First-principles data

With binary-encounter-Bethe (BEB) theory on G0W0 levels//ωB97X-D3(BJ), we obtain for gaseous HfF2(NH3) (name: amminedifluorohafnium) (remark: not checked against measurements; the spin-orbit correction may lower a closed shell slightly too much) an electron-impact TICS at 50 eV of 10.5 Å², an electron-impact TICS at 70 eV of 11.1 Å², an electron-impact TICS at 100 eV of 10.9 Å², an electron-impact TICS at 200 eV of 8.94 Å², an electron-impact TICS at 500 eV of 5.47 Å² and an electron-impact TICS at 1000 eV of 3.38 Å². Calculations on gaseous GaMe(OSiMe3) (name: methyl(trimethylsiloxo)gallium) with binary-encounter-Bethe (BEB) theory on G0W0 levels//ωB97X-D3(BJ) (remark: not checked against measurements) yield an electron-impact TICS at 50 eV of 20.3 Å², an electron-impact TICS at 70 eV of 21.4 Å², an electron-impact TICS at 100 eV of 20.7 Å², an electron-impact TICS at 200 eV of 16.5 Å², an electron-impact TICS at 500 eV of 9.83 Å² and an electron-impact TICS at 1000 eV of 6.04 Å². With binary-encounter-Bethe (BEB) theory on G0W0 levels//ωB97X-D3(BJ), we obtain for gaseous Si(OEt) (name: ethoxosilicon) (remark: not checked against measurements) an electron-impact TICS at 50 eV of 10.8 Å², an electron-impact TICS at 70 eV of 11.2 Å², an electron-impact TICS at 100 eV of 10.8 Å², an electron-impact TICS at 200 eV of 8.42 Å², an electron-impact TICS at 500 eV of 4.89 Å² and an electron-impact TICS at 1000 eV of 2.95 Å². Calculations on gaseous TaH2F (name: fluorodihydridotantalum) with binary-encounter-Bethe (BEB) theory on G0W0 levels//ωB97X-D3(BJ) (remark: not checked against measurements) yield an electron-impact TICS at 50 eV of 7.34 Å², an electron-impact TICS at 70 eV of 7.61 Å², an electron-impact TICS at 100 eV of 7.36 Å², an electron-impact TICS at 200 eV of 5.90 Å², an electron-impact TICS at 500 eV of 3.53 Å² and an electron-impact TICS at 1000 eV of 2.16 Å². With binary-encounter-Bethe (BEB) theory on G0W0 levels//ωB97X-D3(BJ), we obtain for gaseous RhCp(CO)(OH2) (name: aqua(carbonyl)(cyclopentadienyl)rhodium) (remark: not checked against measurements) an electron-impact TICS at 50 eV of 24.7 Å², an electron-impact TICS at 70 eV of 26.0 Å², an electron-impact TICS at 100 eV of 25.5 Å², an electron-impact TICS at 200 eV of 20.6 Å², an electron-impact TICS at 500 eV of 12.3 Å² and an electron-impact TICS at 1000 eV of 7.48 Å². Calculations on gaseous Fe(CO)2(NO) (name: dicarbonyl(nitrosyl)iron) with binary-encounter-Bethe (BEB) theory on G0W0 levels//ωB97X-D3(BJ) (remark: not checked against measurements; spin-contaminated) yield an electron-impact TICS at 50 eV of 11.6 Å², an electron-impact TICS at 70 eV of 13.0 Å², an electron-impact TICS at 100 eV of 13.4 Å², an electron-impact TICS at 200 eV of 11.9 Å², an electron-impact TICS at 500 eV of 7.68 Å² and an electron-impact TICS at 1000 eV of 4.86 Å². With binary-encounter-Bethe (BEB) theory on G0W0 levels//ωB97X-D3(BJ), we obtain for gaseous ZnEt(NMe2) (name: (dimethylamido)(ethyl)zinc) (remark: not checked against measurements) an electron-impact TICS at 50 eV of 16.6 Å², an electron-impact TICS at 70 eV of 17.8 Å², an electron-impact TICS at 100 eV of 17.5 Å², an electron-impact TICS at 200 eV of 14.4 Å², an electron-impact TICS at 500 eV of 8.86 Å² and an electron-impact TICS at 1000 eV of 5.52 Å². Calculations on gaseous BH(NEt2) (name: (diethylamido)hydridoboron) with binary-encounter-Bethe (BEB) theory on G0W0 levels//ωB97X-D3(BJ) (remark: not checked against measurements) yield an electron-impact TICS at 50 eV of 15.5 Å², an electron-impact TICS at 70 eV of 16.4 Å², an electron-impact TICS at 100 eV of 15.8 Å², an electron-impact TICS at 200 eV of 12.4 Å², an electron-impact TICS at 500 eV of 7.24 Å² and an electron-impact TICS at 1000 eV of 4.37 Å². Calculations on gaseous P(NHMe)3 (name: tris(methylamino)phosphine) with binary-encounter-Bethe (BEB) theory on Hartree-Fock orbitals with an ωB97M-V threshold (remark: not checked against measurements) yield an electron-impact TICS at 50 eV of 17.6 Å², an electron-impact TICS at 70 eV of 18.7 Å², an electron-impact TICS at 100 eV of 18.2 Å², an electron-impact TICS at 200 eV of 14.5 Å², an electron-impact TICS at 500 eV of 8.50 Å² and an electron-impact TICS at 1000 eV of 5.15 Å². With binary-encounter-Bethe (BEB) theory on Hartree-Fock orbitals with an ωB97M-V threshold, we obtain for gaseous Fe(C6H6)(C4H6) (name: (benzene)(butadiene)iron) (remark: not checked against measurements; its ionization threshold is unsure) an electron-impact TICS at 50 eV of 25.6 Å², an electron-impact TICS at 70 eV of 27.3 Å², an electron-impact TICS at 100 eV of 26.9 Å², an electron-impact TICS at 200 eV of 22.0 Å², an electron-impact TICS at 500 eV of 13.3 Å² and an electron-impact TICS at 1000 eV of 8.14 Å². With binary-encounter-Bethe (BEB) theory on G0W0 levels//ωB97X-D3(BJ), we obtain for gaseous CaCl (name: calcium monochloride) (remark: not checked against measurements) an electron-impact TICS at 50 eV of 8.62 Å², an electron-impact TICS at 70 eV of 8.18 Å², an electron-impact TICS at 100 eV of 7.30 Å², an electron-impact TICS at 200 eV of 5.15 Å², an electron-impact TICS at 500 eV of 2.77 Å² and an electron-impact TICS at 1000 eV of 1.62 Å².